- AsGa, nitrogen interstitial defect, charge 0, spin 1/2, about C2v symmetry, nucleus: As with 1 N at 1.78 Å and 2 Ga at 2.41 Å, with the most spin: HSE (remark: the isotropic part lacks core polarization; in a test radical the isotropic part was over 25% off the all-electron value) isotropic ⁷⁵As hyperfine coupling a 105 MHz, axial ⁷⁵As hyperfine coupling b (A∥ = a + 2b) 228 MHz